Compound	Symmetry	Method	Result
Ta2C3	R-3m	r²SCAN	density 11.82 g/cm³; energy above competing phases 436 meV/atom; cohesive energy 7.87 eV/atom; states at Fermi level 0.38 per eV per atom
BaLuHO2	P3221	r²SCAN	density 7.27 g/cm³; energy above competing phases 0 meV/atom; cohesive energy 5.57 eV/atom
ordered Hg0.2Cd0.8O	I4/m	r²SCAN	density 9.12 g/cm³; energy above competing phases 46 meV/atom; cohesive energy 2.94 eV/atom; states at Fermi level 0.07 per eV per atom
RuOs intermetallic	P-6m2	r²SCAN	density 17.59 g/cm³; energy above competing phases 3 meV/atom; cohesive energy 7.22 eV/atom; states at Fermi level 0.67 per eV per atom
tantalum sulfide (Ta2S)	P2/c	r²SCAN	density 12.43 g/cm³; energy above competing phases 42 meV/atom; cohesive energy 6.93 eV/atom; states at Fermi level 0.37 per eV per atom
GdCuAuGe24Si32P5	P1	r²SCAN	density 3.96 g/cm³; energy above competing phases 105 meV/atom; cohesive energy 4.22 eV/atom
Ti3WGe4Sb2Te2	P4mm	r²SCAN	density 8.20 g/cm³; energy above competing phases 104 meV/atom; cohesive energy 4.26 eV/atom; states at Fermi level 0.39 per eV per atom
iron ruthenium iridium germanide (FeRuIrGe)	P4/nmm	r²SCAN	density 12.88 g/cm³; energy above competing phases 109 meV/atom; cohesive energy 5.63 eV/atom; states at Fermi level 0.36 per eV per atom
Zr24AsO47	P1	r²SCAN	density 5.84 g/cm³; energy above competing phases 61 meV/atom; cohesive energy 7.41 eV/atom
Sc4GeAs2Te4	P2/m	r²SCAN+rVV10	density 5.34 g/cm³; energy above competing phases 75 meV/atom; cohesive energy 4.57 eV/atom; states at Fermi level 0.09 per eV per atom
NiThN2	P4/mmm	r²SCAN	density 10.46 g/cm³; energy above competing phases 30 meV/atom; cohesive energy 6.11 eV/atom; states at Fermi level 0.31 per eV per atom
Cu(N2)(AsF6)	P212121	r²SCAN+rVV10	density 3.42 g/cm³; energy above competing phases 38 meV/atom; cohesive energy 3.89 eV/atom
Mn2Fe3Ge3	Cmcm	r²SCAN	density 7.74 g/cm³; energy above competing phases 59 meV/atom; cohesive energy 4.08 eV/atom; states at Fermi level 0.43 per eV per atom
Rh3GaTe	P4/nmm	r²SCAN	density 10.21 g/cm³; energy above competing phases 60 meV/atom; cohesive energy 4.66 eV/atom; states at Fermi level 0.41 per eV per atom
Zr2SiAsSe2	P-4m2	r²SCAN	density 6.40 g/cm³; energy above competing phases 45 meV/atom; cohesive energy 5.19 eV/atom; states at Fermi level 0.33 per eV per atom
Ra3SnSi3Se	Cm	r²SCAN+rVV10	density 5.87 g/cm³; energy above competing phases 20 meV/atom; cohesive energy 4.10 eV/atom